r²SCAN ΔSCF gives an In atom (neighbours O at 1.98, 2.06, 2.10 and 2.12 Å; nearest metal Ga at 2.95 Å; 2.35 Å from the defect) at an O vacancy (charge +2; the missing O was bonded to 1 In, 1 Ga and 1 Zn; nearest metals Zn at 2.0 Å, In at 2.3 Å, Ga at 2.5 Å, Zn at 3.1 Å and In at 3.3 Å) in amorphous InGaZnO₄ cooled from the melt at 270 K/ps (remark: not checked against measurements; a learned potential made the glass; without the cell's charged background, about 0.2 eV higher per unit of positive charge) an EB(In 3d) − ⟨EB(In 3d, defect-free film)⟩ of 0.68 eV.